[r2SCAN-D4/SMD//B3LYP-D4 with 12 explicit outer waters] solution-phase reaction HF + [Sn(OH)6]²⁻ → H2O + [SnF(OH)5]²⁻ (solvent: water) (remark: not checked against measurements, and ωB97M-V/SMD's mean absolute error on binding constants is 1.8 log units): logarithmic equilibrium constant log K at 25 °C = 5.7
[ωB97M-V/C-PCM//B3LYP-D4 with no outer waters] solution-phase reaction HF + [GeF2(OH)4]²⁻ → H2O + [GeF3(OH)3]²⁻ (solvent: water) (remark: not checked against measurements, and ωB97M-V/SMD's mean absolute error on binding constants is 8.1 log units): logarithmic equilibrium constant log K at 25 °C = 11.5
[LC-ωPBE-D3(BJ)/SMD//B3LYP-D4 with no outer waters and a literature proton hydration energy] the aqueous equilibrium [TiO(H2O)5]²⁺ + HSO4⁻ + H⁺ ⇌ [Ti(SO4)(H2O)5]²⁺ + H2O, ligand, in any protonation state: sulfate (remark: not checked against measurements, and ωB97M-V/SMD's mean absolute error on binding constants is 8.1 log units): logarithmic equilibrium constant log K at 25 °C = -13.9
[r2SCAN-D4/SMD//B3LYP-D4 with no outer waters and a literature proton hydration energy] reaction [SnCl3(OH)(H2O)2] + Cl⁻ + H⁺ ⇌ [SnCl4(H2O)2] + H2O in aqueous solution (remark: not checked against measurements, and ωB97M-V/SMD's mean absolute error on binding constants is 8.1 log units): logarithmic equilibrium constant log K at 25 °C = 6.7